[HSE] wurtzite AlN, nearest-neighbor N_i–Sc_Al pair, charge 0, spin 1/2, about Cs symmetry, nucleus: Al with 4 N at 1.81 to 1.87 Å, 1.81 Å from the atom with the most spin, mean of 2 alike: e²qQ/h of ²⁷Al = 5.11 MHz, EFG asymmetry parameter η = 0.78, net unpaired spin inside the atomic Voronoi polyhedron = 0.024 electrons, s-orbital spin population in the atom's PAW sphere = 0.004 electrons, p-orbital spin population in the atom's PAW sphere = 0.011 electrons, d contribution to the site's PAW-sphere spin magnetisation = 0.007 electrons